{"compound": "Si dangling bond (backed by two Si and one O) with added H near the interface of HfO2/SiO2 on Si(001) (model 2)", "system": "0.6 Å into the Si from interface 1, the upper (001) face of Si against SiO2", "method": "HSE06", "remark": "one site in one model; a lower structure may be missing; this method missed its lab check", "binding energy (positive if bound) relative to interstitial H 6.5 Å into the Si (Fermi level at the VBM of Si) [eV]": 2.00, "binding energy (positive if bound) relative to interstitial H 6.5 Å into the Si (Fermi level at mid-gap of Si) [eV]": 2.81, "binding energy (positive if bound) relative to interstitial H 6.5 Å into the Si (Fermi level at the CBM of Si) [eV]": 2.58}